First-principles data

alpha-quartz germanium(IV) oxide, Al–H defect pair (Al_Ge–Hᵢ), charge +1, spin 1/2, about C1 symmetry, nucleus: Ge with 4 O at 1.72 to 1.83 Å, 1.83 Å from the atom with the most spin | r2SCAN on HSE06 geometries (remark: HSE06, which gave the structure, may spread the hole too far; the isotropic part lacks core polarization) | isotropic component of the germanium-73 hyperfine tensor 11.6 MHz | anisotropic ⁷³Ge hyperfine coupling constant b (A∥ = a + 2b) 0.34 MHz